Computed values

crystal  space group  theory  remark  alloy formation enthalpy from the Pmmm parent compounds Pb2Sn2Se3Te and Pb2Sn2S3Te [meV per atom]
Pb2Sn2SeS2Te  Pmmm  mBEEF  doubtful: the cell and its end members may not have kept one structure  8.326